1. trigonal Ge3SSeTe [P3m1, no. 156], (11-20) face, 5.9-Å-thick slab: WC (remark: doubtful: it includes the strain energy of another functional's geometry) γ_surf 0.5 J m-2
2. MnP-type NiSi [Pnma, no. 62], (010) face, 8.4-Å-thick slab: GGA-PBE γ_surf 1.8 J m-2
3. ScInN2 [P4/mmm], (110) surface, 9.1 Å film: GGA-PBE γ_surf 0.9 J m-2
4. InScO3 [R3c], (11-20) surface, 10.9 Å film: GGA-PBE γ_surf 1.2 J m-2
5. rhombohedral ordered Ga0.5Al0.5N [R3m, no. 160], (11-20) face, 9.4-Å-thick slab: LDA (remark: doubtful: it includes the strain energy of another functional's geometry) γ_surf 2.3 J m-2
6. orthorhombic K2PdAs2 [Cmcm, no. 63], (100) face, 6.6-Å-thick slab: GGA-PBE γ_surf 0.2 J m-2
7. CuPt-ordered InGaAs2 [R3m], (11-20) surface, 8.3 Å film: PBE+D3(BJ) (remark: doubtful: it includes the strain energy of another functional's geometry) γ_surf 0.7 J m-2
8. Heusler TiCo2Mn [Fm-3m], (110) surface, 6.2 Å film: GGA-PBE (remark: doubtful) γ_surf 2.2 J m-2